Computed values

Si1 Te4 Tl2 Zn1 (I-42m) (temperature: 300) was studied in Boltzmann equation in r2SCAN+rVV10, where its mean relative phonon linewidth at room temperature (BTE, r2SCAN) equals 9.26 %.

Ge3 Y1 (Cmcm) was studied in r2SCAN+rVV10, from the Fermi surface, where its mean plasma frequency equals 5.17 eV.